Crystal, Symmetry, Theory, Remark, Enthalpy of mixing ΔH_mix from the P42/mnm end members BaO and SrO [meV atom⁻¹]
BaSrO2, Cmmm, MACE-MPA-0 (machine-learned potential), doubtful: the cell and its end members may not have kept one structure, 3.542
ordered Ba0.75Sr0.25O, Amm2, AM05, doubtful: the cell and its end members may not have kept one structure, 7.996